DFT results

formation of a rearranged CoHCl⁺ ion via e⁻ + CoHCl2 → CoHCl⁺ + Cl + 2e⁻ in the gas phase
functional: ωB97M-V//ωB97X-D3(BJ)
remark: not checked against measurements; unsure, as CCSD(T) disagrees
thermodynamic threshold energy at 0 K: 11.12 eV

gas-phase ion-pair formation e⁻ + SiH2(NHtBu)2 → SiH2(NHtBu)⁻ + NHtBu⁺ (rearranged) + e⁻
functional: PBE0-D3(BJ)//ωB97X-D3(BJ)
remark: not checked against measurements
thermodynamic threshold energy at 0 K: 8.04 eV

gas-phase dissociative electron attachment e⁻ + Co(MeCp)(CO)2 → Co(CO)2 + MeCp⁻
functional: ωB97M-V//ωB97X-D3(BJ)
remark: not checked against measurements
thermodynamic threshold energy at 0 K: 1.70 eV

the gas-phase dissociative electron attachment e⁻ + YCl2 → YCl + Cl⁻
functional: CCSD(T)//ωB97X-D3(BJ)
remark: not checked against measurements
thermodynamic threshold energy at 0 K: 1.27 eV